DFT results

ωB97X-D3(BJ) predicts that the vapor-phase conversion of HfF4 to Hf(N(CH3)2)F3 by protonolysis with HN(CH3)2 (byproduct HF) has a r_Hf–N (new bond in product 1) of 2.00 Å, a Mayer bond order of the new Hf-N bond in the first product of 1.08, a Hf Hirshfeld charge (first product) of 0.93 e, a r(H–F) for the bond formed in the second product of 0.93 Å and a Mayer bond order of the second product's new hydrogen–fluorine bond of 0.97.